Calculated properties

crystal; case; method; remark; result
monoclinic hafnium(IV) oxide; Ti(Hf)–Si(Hf), charge -1, spin 1/2, about C1 symmetry, nucleus: Hf with 7 O at 2.05 to 2.25 Å, 3.33 Å from the atom with the most spin; DD-PBE0 on HSE06 geometries; -; net spin on the atom (in its Voronoi cell) 0.003 electrons
thermal ALD, Ni(CH2CHCH2)Cp/CH3CH2I/H2, Ni on Ni(111); doses: 10 Pa for 2 s then 100 Pa for 10 s then 100 Pa for 10 s, with 5 s purges; a mean-field microkinetic model on optB88-vdW//rev-vdW-DF2 (worse than guessing on published processes); "this model missed its lab check; the model has no sink for the precursor's carbon, so any that stays limits growth; no sign that the precursor is stable"; highest temperature of the ALD window (scanned from 50 to 400 °C) 400 °C
zircon-type hafnium(IV) silicate; B(Si)–B(Si), charge -1, spin 1/2, about C1 symmetry, nucleus: O with 1 B at 1.63 Å and 2 Hf at 2.31 to 2.32 Å, with the most spin; hybrid DFT (HSE06); this charge is never the stable one; "principal ¹⁷O hyperfine value (smallest in size) 72.4 MHz; principal ¹⁷O hyperfine value (middle in size) 72.8 MHz; principal ¹⁷O hyperfine value (largest in size) -309 MHz; core-polarization part of the isotropic ¹⁷O hyperfine coupling 108 MHz"
B diffusion along the Σ3 (111)[1-10] symmetric tilt grain boundary in fcc Ir; -; DFT-PBEsol; the same calculation in r2SCAN missed its lab check; "energy of the substitutional B above the most stable state of B there 0.66 eV; energy of the interstitial B above the most stable state of B there 0.00 eV"